DFT results

- triclinic NaGdF4 in P1, No. 1: HSE06 calculated energy band gap 9.49 eV
- hexagonal SrCo6O11 in P63/mmc, No. 194: r2SCAN (remark: the magnetic order is undecided) net spin moment 0.33 μB per atom
- In24VAs7O56 in C2: r2SCAN net spin moment 0.00 μB per atom
- orthorhombic Sc5Rh2Ga4 in Pbam, No. 55, (111) slab: r2SCAN E_surf 1.53 J m⁻²